First-principles data

product complex of the gas-phase abstraction TaH3Cp2 + Cl → TaH2Cp2 + HCl, doublet | ωB97X-D3(BJ) | length of the Ta–H bond that is cleaved in the reaction: 2.73 Å | bond order (Mayer) of the Ta–H bond broken on going from reactants to products: 0.08 | Cl-H internuclear distance for the bond formed in going from reactants to products: 1.33 Å | MBO of the Cl–H bond that forms in the reaction: 0.83